Calculations on a Pt-on-Au substitution (site 4 of 7) in Au13Cu3 (Amm2) (1-in-26 replacement) with r²SCAN-L (remark: doubtful: it includes the strain energy of another functional's geometry) yield a substitution energy of 0.0 eV. With GGA-PBEsol, we obtain for a Sn-on-Sb substitution in In5AsSb4 (I-4) (1-in-12 replacement) (remark: doubtful) a substitution energy of 0.7 eV. Calculations on Ag substituting for Zn (site 5 of 7) in MgHfZn11 (P-1) (1 in 22) with GGA-PBEsol yield a substitution energy of 0.0 eV. With HSE, we obtain for a Sb-on-As substitution (site 3 of 3) in Y2CoNi3As4 (C222) (1-in-12 replacement) a substitution energy of 0.6 eV. With r²SCAN+rVV10, we obtain for a Zn-on-Hg substitution in stannite Cu2HgGeTe4 (I-42m) (1-in-4 replacement) a substitution energy of -0.6 eV. Calculations on Pb substituting for Y in Y2AsSb (R-3m) (1 in 14) with r²SCAN yield a substitution energy of 3.9 eV. With r²SCAN, we obtain for a Cd-on-In substitution in Sc2InAlC (P4/mmm) (1-in-6 replacement) a substitution energy of 0.6 eV. With GGA-PBEsol, we obtain for Se substituting for S in MgZn3S4 (I-42m) (1 in 16) (remark: doubtful) a substitution energy of 0.4 eV. Calculations on a Li-on-Mg substitution in Mg2MnO3 (C2/m) (1-in-8 replacement) with AM05 (remark: doubtful: it includes the strain energy of another functional's geometry) yield a substitution energy of 0.9 eV. Calculations on a Sb-on-Co substitution in D019 WCo3 (P6_3/mmc) (1-in-18 replacement) with PET-OMat-S (machine-learned potential) yield a substitution energy of 2.0 eV. Calculations on P substituting for N in LaNiSiN (P4/nmm) (1 in 8) with HSE yield a substitution energy of 1.4 eV. Calculations on a Pt-on-Ru substitution in TaRuCoZn (F-43m) (1-in-8 replacement) with GGA-PBEsol yield a substitution energy of -0.1 eV. Calculations on a Ca-on-K substitution in potassium niobium oxide (KNbO3) (Amm2) (1-in-6 replacement) with optB88-vdW (remark: doubtful: it includes the strain energy of another functional's geometry) yield a substitution energy of -2.0 eV. With GGA-PBEsol, we obtain for a Ca-on-Sr substitution (14-fold site) in Sr10Si10O (C2/m) (1-in-20 replacement) a substitution energy of -0.5 eV. Calculations on Ni substituting for Ir in ZrIrP (P31m) (1 in 9) with GGA-PBEsol yield a substitution energy of -0.1 eV. Calculations on a Hg-on-Cd substitution in Sr2CdO3 (Imm2) (1-in-5 replacement) with HSE (remark: doubtful: it includes the strain energy of another functional's geometry) yield a substitution energy of 1.3 eV. With rev-vdW-DF2, we obtain for a W-on-Sc substitution in ScZrRh2 (P4/mmm) (1-in-8 replacement) (remark: doubtful: it includes the strain energy of another functional's geometry) a substitution energy of 2.7 eV. Calculations on a Pb-on-Li substitution in LiCuAl2Se4 (I-4) (1-in-8 replacement) with optB88-vdW (remark: doubtful: it includes the strain energy of another functional's geometry) yield a substitution energy of 4.2 eV. Calculations on an Al-on-Ga substitution in Ga2S2Se (I4_1md) (1-in-12 replacement) with GGA-PBEsol yield a substitution energy of -0.8 eV. With DFT-LDA, we obtain for an Y-on-Sc substitution in ScPdNi4 (F-43m) (1-in-4 replacement) (remark: doubtful: it includes the strain energy of another functional's geometry) a substitution energy of 0.4 eV. With PET-MAD-S 1.6 (machine-learned potential), we obtain for an Al-on-Zn substitution in MgPd9Zn2 (P4/mmm) (1-in-8 replacement) a substitution energy of -1.1 eV. With r²SCAN+D3(BJ), we obtain for Cl substituting for Se (site 2 of 7) in GeGa4Se7 (Pc) (1 in 28) (remark: doubtful: it includes the strain energy of another functional's geometry) a substitution energy of 1.1 eV. With MACE-MPA-0 (machine-learned potential), we obtain for a Fe-on-Pd substitution (site 1 of 2) in Pd3Au12In (P4/mmm) (1-in-6 replacement) a substitution energy of 1.0 eV. With GGA-PBEsol, we obtain for a Sn-on-P substitution in LaCrP2O8 (P-3) (1-in-6 replacement) a substitution energy of 5.7 eV.